| compound | system | method | remark | result |
|---|---|---|---|---|
| HF on C(111):H (diamond, one H per topmost C) | associative (non-dissociative) adsorption at 1.14 nm⁻² | RPBE-D3//r2SCAN+rVV10 | not checked against measurements | binding energy to the surface (negative if bound) -0.13 eV |
| SiH4 adsorbed on chlorinated monoclinic HfO2(-111), with 2.3 terminal Cl and 6.9 bridging Cl per nm² | coverage 0.76 per nm², intact | RPA+rSE@PBEsol//r2SCAN+rVV10 | not checked against measurements | binding energy to the surface (negative if bound) -0.19 eV |
| Co(acac)2 adsorbed on Si-terminated CoSi2(111) precovered with 16.1 Si per nm² | 1.49 nm² cell, acac: acetylacetonate | r2SCAN+rVV10//rev-vdW-DF2 | the same calculation in rev-vdW-DF2 missed its lab check on clean surfaces; may be bound too weakly, as this method favours another spin | ΔE_ads (negative for stable adsorption) -1.91 eV; adsorption energy relative to that on the clean surface (positive = destabilized) 0.26 eV |
| tricarbonyl(2,3-dimethylbutadiene)ruthenium adsorbed on amorphous Si2N2O with 1.7 NH2, 3.4 OH and 3.4 NH per nm² | coverage 0.85 per nm², intact | RPBE-D3//r2SCAN+rVV10 | not checked against measurements; one small patch, and a learned potential made the glass; the surface is metastable, as it has a lower form | binding energy to the surface (negative if bound) -0.76 eV |
| HexSH adsorbed on amorphous SiO2 with 4.1 OH per nm² | associative (non-dissociative) adsorption at 0.69 nm⁻² | r2SCAN+rVV10 | this method missed its lab check; one small patch, and a learned potential made the glass; the surface is metastable, as it has a lower form | binding energy to the surface (negative if bound) -1.05 eV |
| surface-bound SiBr3I on silicon-terminated TaSi2(10-12) | - | optB88-vdW//rev-vdW-DF2 | the same calculation in rev-vdW-DF2 missed its lab check | ΔE_ads (negative for stable adsorption) -0.64 eV; formation energy ΔE_f with respect to gaseous HBr, SiH4, HI and H2 -3.63 eV |
| AlMe3 adsorbed on TiN(111), with a full layer of NH in the places of the next N | associative (non-dissociative) adsorption at 1.08 nm⁻² | RPA@PBEsol//r2SCAN+rVV10 | not checked against measurements; an idealized termination; counts from the monomer, though the vapour can be largely dimers | binding energy to the surface (negative if bound) -0.74 eV |
| tBuNHNH2 adsorbed on bare Cu(111) | associative (non-dissociative) adsorption at 1.14 nm⁻² | rev-vdW-DF2 | the same calculation in r2SCAN+rVV10 missed its lab check | binding energy to the surface (negative if bound) -1.11 eV |
| H2O adsorbed on Si(100)-(2×1), with one H on each dimer atom | coverage 0.85 per nm², intact | rev-vdW-DF2//r2SCAN+rVV10 | not checked against measurements | binding energy to the surface (negative if bound) -0.21 eV |
| Cl2 on hydroxylated α-Al2O3(0001) with 15.3 bridging OH per nm² | associative (non-dissociative) adsorption at 0.73 nm⁻² | r2SCAN+rVV10 | not checked against measurements | binding energy to the surface (negative if bound) -0.63 eV |
| HfCp2Cl2 adsorbed on Ru(0001), with a quarter layer of O in hcp hollows (2×2) | associative (non-dissociative) adsorption at 0.99 nm⁻² | rev-vdW-DF2 | not checked against measurements | binding energy to the surface (negative if bound) -1.96 eV |
| adsorbed F atom on O-precovered Mo(110), O precoverage 8.0 × 10¹⁴ cm⁻² | in-plane cell area 1.12 nm² | rev-vdW-DF2 | this method missed its lab check on clean surfaces | ΔE_ads (negative for stable adsorption) -5.04 eV; adsorption energy relative to that on the clean surface (positive = destabilized) 0.14 eV |
| molecularly adsorbed 1,3-cyclopentadiene on Ir(111) | - | r2SCAN+rVV10//rev-vdW-DF2 | the same calculation in rev-vdW-DF2 missed its lab check | ΔE_ads (negative for stable adsorption) -2.87 eV; reaction energy of formation from gaseous CH4 and gaseous H2 3.89 eV |
| BuPO3H2 adsorbed on bare Cu2O(111) | coverage 0.81 per nm², intact | r2SCAN+rVV10 | not checked against measurements | binding energy to the surface (negative if bound) -2.49 eV |
| hexafluorobutadiene adsorbed on hydroxylated hexagonal La2O3(0001), with 10.0 OH per nm² | associative (non-dissociative) adsorption at 0.83 nm⁻² | ωB97M-V//r2SCAN+rVV10 | not checked against measurements; one of several forms of this termination; the surface is metastable, as it has a lower form; a bond of the surface opens | binding energy to the surface (negative if bound) -1.66 eV |
| H2O2 on hydroxylated wz-ZnO(10-10) (3.0 terminal OH, 3.0 bridging OH, 3.0 H2O per nm²) | associative (non-dissociative) adsorption at 0.75 nm⁻² | RPBE-D3//r2SCAN+rVV10 | not checked against measurements | binding energy to the surface (negative if bound) -0.68 eV |
| Al(CH3CH(CH2)CH3)2Br adsorbed on the Al/Sc-terminated Al3Sc(111) surface | - | optB88-vdW//rev-vdW-DF2 | the same calculation in rev-vdW-DF2 missed its lab check | ΔE_ads (negative for stable adsorption) -2.04 eV; E_f (vs. Al(s), HBr(g), CH4(g), H2(g)) 1.74 eV |
| AlMe2Cl adsorbed on fluorinated anatase TiO2(101), with 5.2 terminal F and 5.2 bridging F per nm² | associative (non-dissociative) adsorption at 0.86 nm⁻² | rev-vdW-DF2//r2SCAN+rVV10 | not checked against measurements; counts from the monomer, though the vapour can be largely dimers; a bond of the surface opens | binding energy to the surface (negative if bound) -0.64 eV |
| MoF6 adsorbed on Si-terminated Mo3Si(110) | - | RPBE//rev-vdW-DF2 | the same calculation in rev-vdW-DF2 missed its lab check | ΔE_ads (negative for stable adsorption) -1.26 eV; energy of formation from Mo(s), HF(g) and H2(g) -2.40 eV |
| acetylacetone (enol) adsorbed on Ge(100)-(2×1), with one H on each dimer atom | associative (non-dissociative) adsorption at 0.78 nm⁻² | RPBE-D3//r2SCAN+rVV10 | not checked against measurements | binding energy to the surface (negative if bound) -0.35 eV |
| HCl on hydroxyl-covered monoclinic ZrO2 (-111) with μ1-OH, bridging OH and H2O densities of 2.3, 2.3 and 2.3 nm⁻², respectively | associative (non-dissociative) adsorption at 0.75 nm⁻² | ωB97M-V//r2SCAN+rVV10 | not checked against measurements; at best metastable, as a reacted form is lower in r2SCAN+rVV10 | binding energy to the surface (negative if bound) -0.33 eV |
| HF adsorbed on amorphous Si3N4 with 4.3 NH2 and 4.3 NH per nm² | coverage 0.86 per nm², intact | rev-vdW-DF2//r2SCAN+rVV10 | not checked against measurements; one small patch, and a learned potential made the glass; the surface is metastable, as it has a lower form | binding energy to the surface (negative if bound) -0.95 eV |
| O2 adsorbed on bare rutile SnO2(110) | coverage 0.78 per nm², intact | r2SCAN+rVV10 | not checked against measurements; depends on the slab's thickness | binding energy to the surface (negative if bound) -0.34 eV |
| SiBr3I on the Si-terminated C49-TiSi2(021) surface (a < c < b) | - | RPBE//rev-vdW-DF2 | the same calculation in rev-vdW-DF2 missed its lab check | ΔE_ads (negative for stable adsorption) 0.36 eV; formation energy ΔE_f with respect to gaseous HBr, SiH4, HI and H2 -2.19 eV |
| RhCl(PF3)2 on Cl-precovered Rh(111) (6.4 Cl/nm²) | in-plane cell area 1.57 nm² | r2SCAN+rVV10//rev-vdW-DF2 | the same calculation in rev-vdW-DF2 missed its lab check on clean surfaces; the slab's lower magnetic state isn't used | ΔE_ads (negative for stable adsorption) -2.14 eV |
| adsorbed [Al(N(CH3)2)2(acac)] on the aluminum/nickel-terminated (110) surface of NiAl | acac: acetylacetonate | rev-vdW-DF2 | this method missed its lab check | ΔE_ads (negative for stable adsorption) -2.07 eV; E_form (ref. Al(s), CH4(g), H2O(g), NH3(g), H2(g)) 4.73 eV |
| SiMe3(NEt2) adsorbed on bare W(110) | associative (non-dissociative) adsorption at 0.88 nm⁻² | vdW-DF2 | the same calculation in r2SCAN+rVV10 missed its lab check | binding energy to the surface (negative if bound) -0.57 eV |
| adsorbed SiI2 on Co/Si-terminated CoSi(100) | - | rev-vdW-DF2 | this method missed its lab check; some starts fell apart, so it may be short-lived | ΔE_ads (negative for stable adsorption) -3.59 eV; reaction energy to form it from the gases HI, SiH4 and H2 -3.68 eV |
| CH3CH2NHCH3 adsorption on Ni-terminated δ-Ni2Si(100), axes ordered b < a < c | - | optB88-vdW//rev-vdW-DF2 | the same calculation in rev-vdW-DF2 missed its lab check | ΔE_ads (negative for stable adsorption) -1.60 eV; reaction energy to form it from the gases CH4, NH3 and H2 0.83 eV |
| adsorbed H2 on Al/Co-terminated CoAl(110) | - | RPBE//rev-vdW-DF2 | the same calculation in rev-vdW-DF2 missed its lab check; some starts fell apart, so it may be short-lived | ΔE_ads (negative for stable adsorption) 0.00 eV |
| MoOI4 adsorbed on Mo/Si-terminated tetragonal MoSi2(110) | - | optB88-vdW//rev-vdW-DF2 | the same calculation in rev-vdW-DF2 missed its lab check | ΔE_ads (negative for stable adsorption) -6.41 eV; E_f (vs. Mo(s), HI(g), H2O(g), H2(g)) -7.74 eV |
| HBr adsorbed on the clean Ta(110) surface | associative (non-dissociative) adsorption at 0.81 nm⁻² | vdW-DF2 | the same calculation in r2SCAN+rVV10 missed its lab check; at best metastable, as a reacted form is lower in r2SCAN+rVV10 | binding energy to the surface (negative if bound) -0.18 eV |